Simulation summary

Compound & Case & Method & Remark & Result \\
\hline
step HCOOH* → HCO* + OH* on the (10-15) surface of ruthenium precovered with 1.8 PhEt per nm² & 1.69 nm² cell, PhEt: ethylbenzene & harmonic transition-state theory on r2SCAN+rVV10//rev-vdW-DF2 & the same calculation in rev-vdW-DF2 missed its lab check on clean surfaces' barriers & log10 of the reverse reaction rate per site in s⁻¹ at unit coverages and 300 °C 2.5 \\
surface reaction HCOOH* → CHOH* + O* on the (111) face of rhodium at an initial methylcyclopentadienyl (MeCp) coverage of 1.9 nm⁻² & surface cell area 1.57 nm² & harmonic transition-state theory on RPBE//rev-vdW-DF2 & - & log10 of the reverse reaction rate per site in s⁻¹ at unit coverages and 300 °C 6.0; log10(reaction probability per collision from the gas) at 300 °C, site blocking by the layer ignored -15.6 \\
the reaction MoCp2Cl2* + Al* → MoCp2Cl* + AlCl* on Mo(110) & - & harmonic transition-state theory on r2SCAN+rVV10//rev-vdW-DF2 & the same calculation in rev-vdW-DF2 missed its lab check on barriers; an adsorbate's ring lies on the surface, and has nearly left its metal; further bonds break past the saddle & log10 of the reverse reaction rate per site in s⁻¹ at unit coverages and 300 °C -16.0 \\